## low-density a-InGaZnO4 (ρ = 5.24 g/cm³), Zn atom (with a share of the trapped electrons; neighbours O at 1.95, 1.97 and 1.99 Å; nearest metal Ga at 2.44 Å; 1.52 Å from the defect) at an O vacancy (charge 0; the missing O was bonded to 2 Ga and 1 Zn; nearest metals Zn at 1.5 Å, Ga at 1.5 Å, Ga at 2.6 Å, In at 3.3 Å and In at 3.8 Å)
LAK on r2SCAN geometries results
remark: such values missed their lab check; a learned potential made the glass; includes a lasting rearrangement of the glass
C_Q(⁶⁷Zn): 6.6 MHz
quadrupolar asymmetry parameter ηQ: 0.52